Simulation summary

CH3CH2C(O)CHCCHCHCH adsorbed on Ru(0001); rev-vdW-DF2 (remark: this method missed its lab check); formation energy E_f with respect to gaseous CH4, H2O and H2: 5.89 eV
nitrogen-on-oxygen substitutional defect in InGaZnO4 (amorphous, low density, 5.24 g/cm³), in place of an O atom that was bonded to Zn at 2.02 and 2.04 Å and In at 2.22 and 2.23 Å, Fermi level at the bottom of the conduction band, with 1/2 N2 and 1/2 O2 as references; r2SCAN meta-GGA (remark: a learned potential made the glass; not checked against measurements, and a related check on crystals missed; one site in one model; includes a lasting rearrangement of the glass); ΔEf (charge +1): 5.42 eV
N adatom on Mo(321); r2SCAN+rVV10//rev-vdW-DF2 (remark: the same calculation in rev-vdW-DF2 missed its lab check); E_f (vs. NH3(g), H2(g)): -0.86 eV
peroxo defect of charge +2 arising from hole self-trapping in noncrystalline In-Zn oxide (In:Zn molar ratio 1:1), no more than a few Å from an O site at the VB top that originally had Zn–O bonds of 1.91 and 1.95 Å and one In–O bond of 2.09 Å, Fermi level at Ec, defect-free film taken as zero; HSE06 hybrid DFT (remark: a learned potential made the glass; not checked against measurements, and a related check on crystals missed; one site in one model); ΔEf (charge +2): 2.94 eV
Mo(NH)(OH)Cl2 adsorbed on the Mo/N-terminated (001) surface of β-Mo2N; rev-vdW-DF2 (remark: this method missed its lab check; the program warned about an electronic state); E_f [Mo(s)/HCl(g)/NH3(g)/H2O(g)/H2(g) references]: -5.14 eV
SiH3SiH2 on Cl/Rh(111) at an Cl precoverage of 6.0 atoms/nm², periodic surface cell of 1.01 square nanometres; r2SCAN+rVV10//rev-vdW-DF2 (remark: the same calculation in rev-vdW-DF2 missed its lab check on clean surfaces; a bond is so stretched that an adsorbate may be little more than its pieces; an adsorbed state may be short-lived; the slab's lower magnetic state isn't used); E_f (vs. SiH4(g), H2(g)): -3.33 eV
molecular O2 trapped interstitially in an amorphous In/Ga/Zn oxide, In:Ga:Zn = 2:1:3, at a site beside a void where it rests at charge 0 as a triplet O2 molecule, with O bonded to Zn at 2.32 Å, and O bonded to Zn at 2.35 Å, Fermi level at the conduction band minimum, against O2 gas; HISS (remark: a learned potential made the glass; not checked against measurements, and a related check on crystals missed; without dispersion; one site in one model; includes a lasting rearrangement of the glass); ΔEf (charge 0): 1.99 eV
SiH2CH3 on Ni(111); rev-vdW-DF2 (remark: this method missed its lab check); formation energy E_f with respect to gaseous CH4, SiH4 and H2: -1.60 eV
nitrogen substituting for oxygen in amorphous indium gallium oxide with In:Ga = 1:2, O site whose first shell was Ga (1.93, 1.95, 1.97 Å) and In (2.15 Å), electron chemical potential at the CBM, atomic chemical potentials set by ½N2 and ½O2; HSE06 (relaxed in HSE06) (remark: a learned potential made the glass; not checked against measurements, and a related check on crystals missed; one site in one model; may include the glass's own relaxation; includes a lasting rearrangement of the glass); ΔEf (charge +1): 5.48 eV; ΔEf (charge 0): 4.65 eV
SiH2OC(CH3)(CHC(CH3)(O))* on mixed Ni/Si-terminated NiSi(111); r2SCAN+rVV10//rev-vdW-DF2 (remark: the same calculation in rev-vdW-DF2 missed its lab check); formation energy relative to CH4(g), H2O(g), SiH4(g) and H2(g): 2.70 eV
Ir(cyclo[CH2CHCHCHCHCH]) adsorbed on Ir(111); r2SCAN+rVV10//rev-vdW-DF2 (remark: the same calculation in rev-vdW-DF2 missed its lab check); energy of formation from Ir(s), CH4(g) and H2(g): 6.39 eV
interstitial F in a non-crystalline In-Ga-Zn mixed oxide (In:Ga:Zn = 1:4:1 by moles of metal), site of a twofold-coordinated fluoride anion at charge -1, F–Ga and F–Zn distances of 1.90 and 2.01 Å respectively, Fermi energy at the conduction band edge, with respect to ½F2; HSE06 hybrid DFT (remark: a learned potential made the glass; not checked against measurements; one site in one model); ΔEf (charge -1): -3.28 eV
CH3N(CH)CH2CN(CH)CH3 on Co(0001); r2SCAN+rVV10//rev-vdW-DF2 (remark: the same calculation in rev-vdW-DF2 missed its lab check; its magnetic state may differ from rev-vdW-DF2's); formation energy E_f with respect to gaseous CH4, NH3 and H2: 7.93 eV
C2 adsorbed on Si/Ti-terminated C54-TiSi2(131) (axes a < b < c); RPBE//rev-vdW-DF2 (remark: the same calculation in rev-vdW-DF2 missed its lab check); E_f (vs. CH4(g), H2(g)): 3.46 eV
an interstitial O2 molecule in amorphous In2O3, mean over sites beside voids, Fermi level at the conduction band minimum, against O2 gas; HISS (remark: a learned potential made the glass; not checked against measurements, and a related check on crystals missed; without dispersion); ΔEf (charge 0): 1.09 eV; ΔEf (charge -1): 0.23 eV; ΔEf (charge -2): -0.29 eV
Cl on O's site in amorphous In-Zn oxide (In:Zn = 1:3), at an O site originally bonded to In at 2.08 Å, In at 2.11 Å, Zn at 2.15 Å, In at 2.35 Å, Fermi level at the conduction band minimum, against ½Cl2 and ½O2; HSE06 hybrid DFT (remark: a learned potential made the glass; not checked against measurements; one site in one model); ΔEf (charge +1): 1.46 eV